- aluminum at the Σ7 (321)[-111] symmetric tilt grain boundary in body-centered cubic molybdenum, most stable site, solute coverage of 1 atom per 0.93 nm²: r²SCAN shortest Al–Mo interatomic distance involving the solute 2.55 Å, Bader partial charge of the Al impurity atom 1.16 e, Voronoi volume of the Al solute 15.4 Å³